Computed values

r²SCAN predicts that a sheet of Sc2As2STe5 (remark: doubtful) has an ionization potential of 5.0 eV.

r²SCAN gives the Ga2AsBi(110) surface [I-42d, No. 122] (d_slab = 6.4 Å) an ionization potential of 4.6 eV.

HSE06 predicts that the V4AlSe8(001) surface [F-43m, No. 216] (d_slab = 15.1 Å) (remark: doubtful: the cells may be in different spin or electronic states, so their differences needn't come from the stated change) has an ionization potential of 6.2 eV.

HSE06 gives the BaHfAs2(11-20) surface [P6_3/mmc, No. 194] (d_slab = 4.0 Å) an ionization potential of 4.3 eV.

HSE06 predicts that a (100) film of Li5CuO4 (approximately 10 Å thick, indexed in the ordered unit cell, with Na on the outermost Li sites) has an ionization potential of 2.9 eV.

HSE06 gives the AgCuF6(11-20) surface [R-3, No. 148] (d_slab = 7.9 Å) an ionization potential of 10.2 eV.

PBEsol+D3 predicts that a (100) film of Cd2HgTe3 (~14 Å slab cut parallel to {11-20} of the hexagonal parent structure, with Se occupying the outermost Te sites) has an ionization potential of 5.5 eV.

LDA gives a sheet of Sb2SeTe2 [P2/m, No. 10] (number of layers: 2) an ionization potential of 5.2 eV.

PBEsol gives a (001) film of TlCO2H (about 9 Å thick) an ionization potential of 6.2 eV.

LDA predicts that the Bi3InTe6(110) surface [Cmc2_1, No. 36] (d_slab = 9.6 Å) has an ionization potential of 5.6 eV.

BEEF-vdW gives the K4ZnSb2(10-10) surface [R-3m, No. 166] (d_slab = 8.6 Å) an ionization potential of 2.6 eV.

r²SCAN gives the RbSr2TaO5(100) surface [Immm, No. 71] (d_slab = 8.0 Å) an ionization potential of 3.7 eV.

r2SCAN+SOC gives a sheet of TiMo4S8Se2 (remark: doubtful) an ionization potential of 5.9 eV.

SCAN+rVV10 predicts that the YHOS(010) surface [P2_1/m, No. 11] (d_slab = 7.7 Å) has an ionization potential of 5.2 eV.

r²SCAN predicts that the CdTe(001) surface [Pbca, No. 61] (d_slab = 8.0 Å) has an ionization potential of 5.7 eV. When CdTe (phase not stated) is measured, the ionisation energy is 5.78 eV (p-type, quoted as hole affinity).

HSE06 predicts that the (010) surface of In4GaAs3Sb2 [Cm] (6.6 Å film) has an ionization potential of 5.1 eV.